Simulation summary

Calculations on B_C with additional H in the near-interface region of SiO₂/4H-SiC(11-20) (2.2 Å deep in the 4H-SiC, measured from interface 1) with HSE06 (remark: one site in one model; shallow levels aren't counted; the passivant doesn't stay bonded at the defect; includes a wider rearrangement of the stack; its depth differs with its charge) yield a lowest-formation-energy charge state with the Fermi level at the valence band edge of 4H-SiC of 2 e and a defect charge state with the Fermi level at the conduction band edge of 4H-SiC of 0.00 e.